Computed values

compound; symmetry; system; theory; remark; result
the reaction Ta(N(CH3)2)5(NH3)* → Ta(N(CH3)2)5* + NH3* on N-terminated ε-TaN(10-11); -; -; rev-vdW-DF2; this method puts whole depositions too far uphill; energy change of the surface reaction, each species adsorbed on its own -2.33 eV
amorphous In-Ga-Zn oxide (In:Ga:Zn = 3:1:2); -; "Ga atom (with a share of the trapped electrons; neighbours O at 1.88, 1.88 and 1.94 Å; nearest metal In at 2.84 Å; 1.5 Å from the defect) at an O vacancy (charge 0; the missing O was bonded to 2 In and 1 Ga; nearest metals Ga at 1.5 Å, In at 1.8 Å, In at 2.5 Å, Ga at 3.4 Å and Zn at 3.5 Å)"; HSE06 ΔSCF on r2SCAN geometries; "not checked against measurements; a learned potential made the glass"; Ga 2p binding energy relative to the average for gallium in the defect-free film -0.13 eV
Ru(0001)-p(2×2)-O (θ = 1/4, hcp sites); -; "C atom (in C6H18N3Sn; bonded to 3 H and N; C-N 1.47 Å; one of 5 alike) of reacted Sn(NMe2)4 (split into C6H18N3Sn (on Ru) and C2H6N (on Ru)), coverage 0.99 per nm²"; RPBE ΔSCF on r2SCAN+rVV10 geometries; "not checked against measurements; other products may be lower"; ΔBE(C 1s) relative to C bound to 3 H and N in TDMASn vapor after adding the pre-adsorption work function φ -0.95 eV
gaseous OsF; -; name: osmium monofluoride; ωB97M-V//ωB97X-D3(BJ); "not checked against measurements; includes a large, rough spin-orbit shift"; "vertical ionization potential 8.93 eV; first adiabatic ionization energy 8.92 eV; EA_vert 1.34 eV; adiabatic electron affinity E_ea 1.60 eV"
gas-phase dissociative ionization e⁻ + ZnCl(dmae) → Zn(dmae) + Cl⁺ + 2 e⁻; -; dmae: 2-dimethylaminoethoxo; ωB97M-V//ωB97X-D3(BJ); not checked against measurements; reaction threshold energy from thermochemistry at 0 K 17.73 eV
gas-phase negative ion formation via e⁻ + HfCl3I → HfCl2I⁻ + Cl; -; -; ωB97M-V//ωB97X-D3(BJ); not checked against measurements; reaction threshold energy from thermochemistry at 0 K 3.83 eV
an extra Co atom in amorphous HfSiO4; -; charge +1, Fermi level at mid-gap, mean over cells' lowest sites; r2SCAN+rVV10 on r2SCAN geometries; "not checked against measurements; a learned potential made the glass"; "solution energy relative to bulk Co 1.02 eV; formation energy with μ_Co set to the energy of an isolated Co atom -3.87 eV"
gas-phase oxidative addition Pt(CH3)2(cod) + H2O → PtH(CH3)2(cod)(OH); -; cod: 1,5-cyclooctadiene; ωB97M-V//ωB97X-D3(BJ); "this method missed its lab check on transition metals' reaction enthalpies; the path may end in a higher isomer of the product"; "ΔH_r(T = 298 K) 97.5 kJ/mol; ΔG_rxn (100 °C, 1 bar) 152.7 kJ/mol; ΔG_rxn (200 °C, 1 bar) 167.4 kJ/mol; ΔG_rxn (300 °C, 1 bar) 182.1 kJ/mol; ΔG_rxn (400 °C, 1 bar) 196.5 kJ/mol"
PhEt adsorbed on hydroxylated α-Al2O3(0001), with 15.3 bridging OH per nm²; -; coverage 0.73 per nm², intact; r2SCAN+rVV10; -; "energy cost of deforming the surface to its adsorbed geometry 0.03 eV; adsorbate deformation energy 0.04 eV; interaction energy of the strained adsorbate and surface in the distortion/interaction analysis -0.75 eV; E_ads,nl (nonlocal dispersion part of the adsorption energy) -0.44 eV"
a-SiC:H with 42 at.% H (modeled as Si40C44H60); -; one triplet O2 molecule; PBE0-D3(BJ) on r2SCAN+rVV10 geometries; "not checked against measurements; the glass is a bond-switching model; the search can miss sites where the gas takes an electron or reacts"; ΔE_sol (free gas → lowest-energy site, negative if exothermic, median over 5 cells) -0.01 eV
InGaZnO4 (amorphous, low density, 5.53 g/cm³); -; O atom (bonded to 1 In and 2 Ga at 1.84 to 2.17 Å), defect-free, quenched sample 1; r2SCAN with semicore states; "such values missed their lab check; a learned potential made the glass"; ¹⁷O quadrupolar coupling constant C_Q 4.45 MHz
the gas-phase dissociative ionization e⁻ + PHMe2 → PMe2 + H⁺ + 2 e⁻; -; -; PBE0-D3(BJ)//ωB97X-D3(BJ); not checked against measurements; reaction threshold energy from thermochemistry at 0 K 16.87 eV
Zr3Cu4Ge2; P-62m; r2SCAN structure; PBEsol; -; mean Fermi velocity v_F 2.71 ×10⁵ m/s
isolated neutral Ga–Tc diatomic system; -; lowest electronic state found, positive if the Tc end is positive; scalar-relativistic r2SCAN; -; dipole moment at a separation of 2.2 Å 0.59 D
an isolated pair of neutral P and Mo atoms; -; lowest electronic state found, classical scattering by the repulsive part of the potential, by centre-of-mass energy; scalar-relativistic LDA; not checked against measurements; "diffusion cross-section Q⁽¹⁾ at E = 100 eV 3.73 Å²; diffusion cross-section Q⁽¹⁾ at E = 300 eV 2.29 Å²; diffusion cross-section Q⁽¹⁾ at E = 1000 eV 1.13 Å²; diffusion cross-section Q⁽¹⁾ at E = 3000 eV 0.546 Å²"
N2OSi2; Cmc2_1; Cu_Si center, charge +1, spin 2, about C1 symmetry; PBEsol on HSE06 geometries; -; "N↑ − N↓ summed over all Cu atoms 0.89 electrons; N↑ − N↓ summed over all N atoms 2.54 electrons; N↑ − N↓ summed over all O atoms 0.49 electrons; N↑ − N↓ summed over all Si atoms 0.07 electrons"
an isolated pair of neutral Ne and Zn atoms; -; lowest electronic state found, positive if the Zn end is positive; scalar-relativistic r2SCAN; -; "dipole moment at a separation of 0.15 Å -4.55 D; dipole moment at a separation of 0.2 Å -4.18 D; dipole moment at a separation of 0.25 Å -3.61 D; dipole moment at a separation of 0.3 Å 0.36 D; dipole moment at a separation of 0.35 Å 1.16 D; dipole moment at a separation of 0.4 Å 1.75 D"
aqueous reaction with reactants SiH(OH)(CH3)(SiH3) and H2O and products Si(OH)2(CH3)(SiH3) and H2; -; undissociated molecules at 1 mol/L in pure water, no explicit solvent; DLPNO-CCSD(T)/CBS//B3LYP-D4 plus ωB97M-V/SMD solvation; checked against only a few measurements; G(products) − G(reactants) at 25 °C -82.0 kJ/mol
amorphous In-Zn-O with In:Zn = 1:3; -; "Zn atom (bonded to 4 O; to 3 O without the defect; 2.80 Å from the defect) at an O vacancy holding one H (charge +1; as H on metal; the missing O was bonded to 1 In and 3 Zn; nearest metals Zn at 1.9 Å, In at 2.1 Å, Zn at 2.3 Å, Zn at 2.8 Å and Zn at 3.2 Å)"; LAK on r2SCAN geometries; "such values missed their lab check; a learned potential made the glass"; C_Q(⁶⁷Zn) -35.5 MHz
AlN; P6_3mc; Ge_N at the (0001) I1 stacking fault, charge -1; HSE06 on r2SCAN geometries; not checked against measurements; dopant segregation energy at the site closest to the fault plane, taken from the side of the polar fault with the lower dopant energy, negative values meaning segregation is favored -0.224 eV
gas-phase reaction AlBr3 + H2S → AlBr2(SH) + HBr; -; -; transition-state theory on CCSD(T)//ωB97M-V; "not checked against measurements; the saddle lies below the separated products; the barrier from the reactants' complex may be much higher"; "log10 of the pseudo-first-order rate constant in s⁻¹ at 100 Pa of co-reactant and 200 °C 0.3; log10 of the pseudo-first-order rate constant in s⁻¹ at 100 Pa of co-reactant and 300 °C 0.7; log10 of the pseudo-first-order rate constant in s⁻¹ at 100 Pa of co-reactant and 400 °C 1.0"
O2 adsorbed on Si-terminated HfSi(210) (axes b < c < a); -; -; rev-vdW-DF2; some starts fell apart, so it may be short-lived; "smallest bond length between O of the adsorbate and Hf of the surface 2.00 Å; d(O–O) in the adsorbate 1.45 Å"
amorphous Si3N4, surface groups: 4.3 NH2/nm² + 4.3 NH/nm²; -; "reaction [C2H4S2]H* + HfCl4 → [C2H4S2]HfCl3* + HCl at a full inhibitor layer of 1,2-ethanedithiol (bound by ethanedithiol + NH2* → C2H5S2* + NH3; 3.4 per nm²), 1.16 nm² cell, gas at 10 Pa"; transition-state theory on ωB97M-V//r2SCAN+rVV10; "not checked against measurements; its edge-sharing tetrahedra may be unusually reactive; one patch of a glass that a learned potential made; the reference layer relaxed to a lower form; the slab has a lower form; with estimated vibrations"; "log10(r_net / s⁻¹) per site at 150 °C, competing reactions neglected -0.9; log10(r_net / s⁻¹) per site at 250 °C, competing reactions neglected 0.3; log10(r_net / s⁻¹) per site at 350 °C, competing reactions neglected 0.2"
BMe3 adsorbed on bare Co(0001); -; coverage 1.19 per nm², intact; rev-vdW-DF2; the same calculation in r2SCAN+rVV10 missed its lab check; adsorption energy (negative if bound) -0.57 eV